* rhombohedral PbMg(CO3)2 (R-3): hybrid DFT (HSE06) computed E_g (direct) 5.95 eV
* alpha-Zn3(PO4)2 (C2/c): DFT (r2SCAN) computed E_g (direct) 4.21 eV
* trigonal B5PS4 (P3m1): hybrid DFT (HSE06) computed E_g (direct) 3.44 eV, ρ_calc 2.38 g/cc
* cubic Sr2HfZrO6 (Fm-3m): hybrid DFT (HSE06) computed E_g (direct) 5.10 eV, ρ_calc 6.38 g/cc
* tetragonal NaLiF2 (I41/amd): hybrid DFT (HSE06) computed E_g (direct) 9.59 eV
* monoclinic KTh2SbTe3 (Cc): hybrid DFT (HSE06) computed E_g (direct) 1.10 eV
* half-Heusler LiMgAs: r2SCANh computed E_g (direct) 2.85 eV, ρ_calc 3.02 g/cc, formation energy ΔE_cp relative to the most competing phases -88 meV atom⁻¹
* Cs2AgI (Fm-3m): hybrid DFT (HSE06) computed E_g (direct) 2.57 eV
* alpha-P4S5: r2SCAN+D4 computed E_g (direct) 2.63 eV
* triclinic Ir5Se6Br3 (P1): hybrid DFT (HSE06) computed E_g (direct) 1.16 eV
* CsKTe3 (Cmc21): hybrid DFT (HSE06) computed E_g (direct) 1.07 eV
* Tl2Mg3Se4 (Ibam): hybrid DFT (HSE06) computed E_g (direct) 2.87 eV
* tetragonal Zr3GeO8 (I-42m): hybrid DFT (HSE06) computed E_g (direct) 5.93 eV
* orthorhombic Cs2HfF6 (Cmcm): hybrid DFT (HSE06) computed E_g (direct) 8.87 eV
* trigonal TlAlGeO4 (P31c): hybrid DFT (HSE06) computed E_g (direct) 5.35 eV, computed SOC-corrected band gap 5.10 eV, ρ_calc 5.41 g/cc, formation energy ΔE_cp relative to the most competing phases -8 meV atom⁻¹
* monoclinic Rb2AuTaS4 (C2): r2SCAN+rVV10 computed E_g (direct) 2.54 eV
* monoclinic LuAlB2O6 (C2/c): DFT (r2SCAN) computed E_g (direct) 6.86 eV
* trigonal NaHS (P3112): hybrid DFT (HSE06) computed E_g (direct) 4.07 eV
* wolframite InTaO4 (P2/c): hybrid DFT (HSE06) computed E_g (direct) 5.53 eV, ρ_calc 8.25 g/cc
* triclinic CsInSn2Te6 (P1): HSEsol computed E_g (direct) 1.39 eV, ρ_calc 5.17 g/cc, formation energy ΔE_cp relative to the most competing phases 55 meV atom⁻¹
* Cs2TlRhF6 (Fm-3m): hybrid DFT (HSE06) computed E_g (direct) 4.36 eV
* orthorhombic NaInF4 (Cmmm): hybrid DFT (HSE06) computed E_g (direct) 6.89 eV, ρ_calc 4.04 g/cc, formation energy ΔE_cp relative to the most competing phases 3 meV atom⁻¹
* Mg4InSbTe4 (R3m): hybrid DFT (HSE06) computed E_g (direct) 1.49 eV
* BaUO4 (R-3m): DFT (r2SCAN) computed E_g (direct) 2.44 eV